Computed values

## HfCl4 on the W-ended clean WC(0001) slab, molecularly adsorbed at 1.14 per nm²
r²SCAN+rVV10 results
remark: this method missed its lab check; partly dissociated, with a bond stretched by over 18%; at best metastable, as a reacted form is lower in r2SCAN+rVV10
energy of adsorption, negative when adsorption is favorable: -2.61 eV

## platinum (Pt) [Fm-3m, No. 225], freestanding nanowire (growth direction [110], diameter 0.74 nm), 8 atoms per unit cell
r²SCAN on rescaled PBEsol geometries results
remark: functionals differ widely on its moments; another spin state competes
g(E_F), electronic density of states per atom at the Fermi level: 1.55 states/(eV atom)

## gas-phase reaction Sb(OtBu)3 + H2O → Sb(OH)(OtBu)2 + tBuOH
PBE0-D3(BJ) results
transition-state imaginary wavenumber (magnitude): 414 cm^-1
d_TS(O-H), breaking bond: 1.344 Å
d_TS(Sb-O), breaking bond: 2.173 Å
O···H separation in the TS structure for the nascent bond: 1.095 Å
Sb···O separation in the TS structure for the nascent bond: 2.213 Å

## zinc sulfide (ZnS) [F-43m, No. 216], glide on (111) with slip vector 1/6[11-2], glide set, hole-doped to 2×10²⁰ h⁺/cm³
r2SCAN results
remark: not checked against measurements
unstable stacking energy, atoms relaxed only perpendicular to the fault plane: 748 mJ/m²
normalised shear displacement at the peak of the γ-line, out-of-plane relaxation only: 0.5
ideal shear strength (atoms relaxed only normal to the slip plane): 11.35 GPa
generalized stacking fault energy (GSFE) at the end of the slip path, relaxed only normal to the fault plane: 12.5 mJ/m²